Computed values

With RPBE//rev-vdW-DF2, we obtain for splitting of Al(CH₃)₃Cl* into co-products Al(CH₃)₂Cl* and CH₃* on the (0001) face of ruthenium (remark: a bond is so stretched that an adsorbate may be little more than its pieces; the path may not begin at the reactant's pose; only an estimate, as no saddle converged; further bonds break past the saddle) an activation barrier from the adsorbed reactant of 1.13 eV.
With rev-vdW-DF2, we obtain for Ti(HCl)(NH)Cl* → Ti(NH)Cl* + HCl* on N/Ti-terminated TiN(100) (remark: this method missed its lab check; freeing the products takes more than this barrier; a reactant or product has no intact minimum) an activation barrier from the adsorbed reactant of 0.04 eV.
With optB88-vdW//rev-vdW-DF2, we obtain for CCCC* dissociation to CCC* + C* over the Si-terminated C54-TiSi₂(111) slab (remark: the same calculation in rev-vdW-DF2 missed its lab check; the surface itself rearranges) an activation barrier from the adsorbed reactant of 1.17 eV.
With RPBE//rev-vdW-DF2, we obtain for the reaction cyclo[C(CH2CH3)CH2CH2CH2CH2]* → cyclo[C(CH2CH3)CH2CH2CH2CH]* + H* on Ni/Si-terminated NiSi(010) (axes b < a < c) an activation barrier from the adsorbed reactant of 1.18 eV.
With RPBE//rev-vdW-DF2, we obtain for the surface reaction SiH₂Cl* → SiH₂* + Cl* on the Ni-terminated δ-Ni₂Si(100) surface (axes b < a < c) an activation barrier from the adsorbed reactant of 0.49 eV.
Calculations on the reaction MoO(Cp)* → MoO* + (Cp)* on Mo(111) with r2SCAN+rVV10//rev-vdW-DF2 (remark: the same calculation in rev-vdW-DF2 missed its lab check) yield an activation barrier from the adsorbed reactant of 0.56 eV.
Calculations on SiCl(CH₃)₂* → Si(CH₃)₂* + Cl* on Ir(111) with optB88-vdW//rev-vdW-DF2 (remark: the same calculation in rev-vdW-DF2 missed its lab check) yield an activation barrier from the adsorbed reactant of 0.48 eV.
With r2SCAN+rVV10//rev-vdW-DF2, we obtain for CCO* → C2* + O* on Co(0001) (remark: the same calculation in rev-vdW-DF2 missed its lab check) an activation barrier from the adsorbed reactant of 1.99 eV.
With rev-vdW-DF2, we obtain for the reaction Ir(Me-amd)(CO)* → Ir(Me-amd)* + CO* on Al/Ir-terminated IrAl(110) (Me-amd: N,N'-dimethylacetamidinate) (remark: this method missed its lab check) an activation barrier from the adsorbed reactant of 1.12 eV.
With r2SCAN+rVV10//rev-vdW-DF2, we obtain for the reaction Mo(NH3)(Cp)* → Mo(NH2)(Cp)* + H* on Mo/N-terminated β-Mo2N(001) (remark: the same calculation in rev-vdW-DF2 missed its lab check) an activation barrier from the adsorbed reactant of 0.17 eV.
Calculations on the reaction SiH₃N(CH₃)₂(a) → SiH₂N(CH₃)₂(a) + H(a) on RhSi(011) in the MnP structure with Si termination (axes b < a < c) with r2SCAN+rVV10//rev-vdW-DF2 (remark: the same calculation in rev-vdW-DF2 missed its lab check; it probably has a faster way to split) yield an activation barrier from the adsorbed reactant of 0.07 eV and an energy of the transition state relative to the gas-phase reactant of -1.92 eV.
With RPBE//rev-vdW-DF2, we obtain for the elementary step C₂H₄_ads → 2 CH₂_ads at the Si-terminated tetragonal WSi₂(112) surface an activation barrier from the adsorbed reactant of 1.75 eV and an energy of the transition state relative to the gas-phase reactant of 0.96 eV.